Computed values

Task: estimate the DFT (PBE) result for Pb<sub>2</sub>HfTiO<sub>6</sub> (P4mm, no. 99) (initial space group Cm).
Answer: volume per atom 13.9 Å³ per atom